First-principles data

* TaN (P-6m2), Zn on N's site: optB86b-vdW on r2SCAN geometries (remark: not checked against measurements; may not be converged with the cell's size) dissolution energy of Zn with bulk Zn and N₂ as reference states 9.26 eV
* interstitial Ir in amorphous ZnSnO₃, charge state q = -1, electron chemical potential at midgap, average over the cells' most stable sites: PBEsol on r2SCAN geometries (remark: not checked against measurements; a learned potential made the glass) solution energy relative to bulk Ir 3.12 eV, solution energy relative to a free iridium atom -5.25 eV